First-principles data

[r2SCAN meta-GGA] N3 Ta1 Ti1 (Amm2, #38): density = 7.40 g/cm³, decomposition energy (negative if stable) = 40 meV per atom, cohesive energy (E_coh) = 6.84 eV atom⁻¹
[r2SCAN+rVV10] CuHgO2 (P21/c): density = 9.68 g/cm³, cohesive energy (E_coh) = 3.23 eV atom⁻¹
[r2SCAN meta-GGA] C3 Nb3 Pd4 (I4/mmm, #139): density = 9.11 g/cm³, decomposition energy (negative if stable) = 213 meV per atom, cohesive energy (E_coh) = 6.10 eV atom⁻¹, DOS at the Fermi level = 0.42 per eV per atom
[r2SCAN meta-GGA] C2 Fe4 Ge1 Lu2 Si1 (Amm2, #38): density = 8.68 g/cm³, decomposition energy (negative if stable) = 10 meV per atom, cohesive energy (E_coh) = 5.51 eV atom⁻¹, DOS at the Fermi level = 0.18 per eV per atom
[r2SCAN+U] MnGeO2(BO3) (P21/c): density = 4.56 g/cm³, decomposition energy (negative if stable) = 101 meV per atom
[r2SCAN+rVV10] Sc3TiMnP5 (P3m1): density = 3.79 g/cm³, decomposition energy (negative if stable) = 50 meV per atom, cohesive energy (E_coh) = 5.24 eV atom⁻¹, DOS at the Fermi level = 0.36 per eV per atom
[r2SCAN meta-GGA] CuMgAuO2 (P21/c): density = 9.46 g/cm³, decomposition energy (negative if stable) = 69 meV per atom, cohesive energy (E_coh) = 4.37 eV atom⁻¹, DOS at the Fermi level = 0.11 per eV per atom
[r2SCAN meta-GGA] Ni1 Pd5 (P-6m2, #187): density = 11.34 g/cm³, decomposition energy (negative if stable) = 34 meV per atom, cohesive energy (E_coh) = 4.17 eV atom⁻¹, DOS at the Fermi level = 1.04 per eV per atom
[r2SCAN meta-GGA] Hf1 In1 N3 Zn1 (Cmc2_1, #36): density = 8.42 g/cm³, decomposition energy (negative if stable) = 90 meV per atom, cohesive energy (E_coh) = 4.83 eV atom⁻¹
[r2SCAN+rVV10] BiMg3O5 (P-1), no spin: density = 5.93 g/cm³, cohesive energy (E_coh) = 4.80 eV atom⁻¹, DOS at the Fermi level = 0.054 per eV per atom
[r2SCAN meta-GGA] Ge2 Ni1 Zr2 (C2/m, #12): density = 7.62 g/cm³, decomposition energy (negative if stable) = 18 meV per atom, cohesive energy (E_coh) = 5.60 eV atom⁻¹, DOS at the Fermi level = 0.58 per eV per atom
[r2SCAN+rVV10] Be1 Cu2 Hg1 O5 (P-4m2, #115): density = 6.82 g/cm³, decomposition energy (negative if stable) = 196 meV per atom, cohesive energy (E_coh) = 3.97 eV atom⁻¹
[r2SCAN meta-GGA] Y2CuHfO6 (P21/c): density = 7.02 g/cm³, decomposition energy (negative if stable) = 40 meV per atom, cohesive energy (E_coh) = 6.77 eV atom⁻¹
[DFT (PBEsol)] Fe1 Mn1 N2 (P-4m2, #115): density = 6.24 g/cm³, decomposition energy (negative if stable) = 3 meV per atom, DOS at the Fermi level = 0.78 per eV per atom
[r2SCAN meta-GGA] Be4 Fe8 Re2 Si1 W1 (P4/mmm, #123): density = 9.81 g/cm³, decomposition energy (negative if stable) = 257 meV per atom, cohesive energy (E_coh) = 4.98 eV atom⁻¹, DOS at the Fermi level = 0.59 per eV per atom
[r2SCAN meta-GGA] ScNb2Pd (F-43m): density = 7.96 g/cm³, decomposition energy (negative if stable) = 349 meV per atom, cohesive energy (E_coh) = 5.35 eV atom⁻¹, DOS at the Fermi level = 0.96 per eV per atom